Calculated properties

When Pb2HgS3(001) surface in C2/m (12.0 Å thick) is calculated with r2SCAN, the surface energy is 0.2 J/m². When the (100) surface of BaCu2Sb2 in P4/nmm (4.6 Å film) is calculated with PBEsol, the surface energy is 0.7 J/m². When the (0001) surface of Mg3Bi2 in R-3c (14.3 Å film) is calculated with MS-PBEl (remark: doubtful: it includes the strain energy of another functional's geometry), the surface energy is 0.3 J/m². We ran PBEsol on Ge3Se4(110) surface in C2/m (14.3 Å thick) and found that its surface energy is 0.3 J/m². We ran MACE-MPA-0 (machine-learned potential) on the (100) surface of NpAsTe in P4/nmm (6.1 Å film) and found that its surface energy is 1.0 J/m². When the (100) surface of alpha-YSF in P4/nmm (14.9 Å film) is calculated with r2SCAN+D3(BJ)+SOC (remark: doubtful: it includes the strain energy of another functional's geometry), the surface energy is 1.1 J/m². We ran vdW-DF3-opt2 on Zr2AgZn6(11-20) surface in P6/mmm (7.6 Å thick) (remark: doubtful: it includes the strain energy of another functional's geometry) and found that its surface energy is 1.6 J/m². When Ni3Sn2(10-11) surface in R-3m (4.4 Å thick) is calculated with HISS (remark: doubtful: it includes the strain energy of another functional's geometry), the surface energy is 1.4 J/m². We ran r2SCAN+SOC on CuHgSI(010) surface in Pna2_1 (8.3 Å thick) (remark: doubtful: it includes the strain energy of another functional's geometry) and found that its surface energy is 0.3 J/m². When RuIn3(100) surface in P4_2/mnm (14.0 Å thick) is calculated with MACE-MPA-0+D3(BJ) (machine-learned potential), the surface energy is 1.6 J/m². When MoRuGe4(010) surface in P2_1/m (7.0 Å thick) is calculated with PBEsol, the surface energy is 1.5 J/m². We ran r2SCAN+SOC on NbCu2(101) surface in I4/mmm (10.5 Å thick) (remark: doubtful: it includes the strain energy of another functional's geometry) and found that its surface energy is 2.1 J/m². We ran r2SCAN+rVV10 on Mn2Fe3Pt2Ni3(110) surface in P4mm (5.5 Å thick) (remark: not the ground state; doubtful: it includes the strain energy of another functional's geometry) and found that its surface energy is 2.3 J/m². When In6AsSb5(010) surface in Amm2 (8.9 Å thick) is calculated with r2SCAN (remark: doubtful: it includes the strain energy of another functional's geometry), the surface energy is 0.4 J/m². We ran PBEsol on Cd2OS(110) surface in Cmc2_1 (3.5 Å thick) and found that its surface energy is 0.4 J/m². When PdAuAgIn(100) surface in I-4m2 (6.2 Å thick) is calculated with SevenNet-l3i5 (machine-learned potential), the surface energy is 0.8 J/m². We ran HSE06 on Si4CGe3(100) surface in I-42m (10.5 Å thick) (remark: doubtful: it includes the strain energy of another functional's geometry) and found that its surface energy is 1.5 J/m². We ran r2SCAN+rVV10+SOC on TlCuF3(100) surface in I4/mcm (11.9 Å thick) (remark: doubtful: it includes the strain energy of another functional's geometry) and found that its surface energy is 0.5 J/m². We ran HSE06 on TiNiSi2(100) surface in P4/nmm (10.7 Å thick) (remark: doubtful: it includes the strain energy of another functional's geometry) and found that its surface energy is 2.2 J/m². When SrNiGe3(100) surface in I4mm (8.7 Å thick) is calculated with HSE06 (remark: doubtful: it includes the strain energy of another functional's geometry), the surface energy is 0.8 J/m². We ran OFR2 on Sc4TiN4(100) surface in I4/m (13.9 Å thick) (remark: doubtful: it includes the strain energy of another functional's geometry) and found that its surface energy is 2.0 J/m². When CaSc4Ni5(110) surface in P4/mmm (6.7 Å thick) is calculated with SevenNet-0 (machine-learned potential), the surface energy is 1.0 J/m². We ran r2SCAN on Zr2CoGa(010) surface in P2_1/m (3.7 Å thick) and found that its surface energy is 1.8 J/m². We ran HSE06 on ordered Mg0.25Cd0.5Zn0.25Se(11-20) surface in P3m1 (4.2 Å thick) and found that its surface energy is 0.3 J/m².